Computed values

trigonal Cd₅ZnS₃Se₃ (P3m1, no. 156), ε_biax = +1% in the (0001) plane
functional: DFT (LDA)
E_strain: 1.302 meV atom⁻¹
mean in-plane stress (negative in compression): 0.950 GPa

monoclinic SnGeSb₂Te₅ (Cm, no. 8), ε_biax = +2% in the (010) plane
functional: DFT (PBEsol)
d_max from Te to its first coordination shell: 3.396 angstrom
perpendicular strain ε_⊥ along the (010) normal: -0.089 %

W3MoSe4Te4 (Pmm2), -2% uniaxial strain along [001]
functional: hybrid DFT (HSE06)
calculated E_g (direct): 1.354 eV

tetragonal Co₃Pt₂Cu₃ intermetallic (P4mm, no. 99)
functional: DFT (PBEsol)
unit-cell parameter a: 3.645 angstrom
lattice constant c: 7.262 angstrom
mass density: 13.04 g/cm^3
average nearest-neighbor distance: 2.518 angstrom
d_min(Co–first shell): 2.435 angstrom
d_max from Co to its first coordination shell: 2.674 angstrom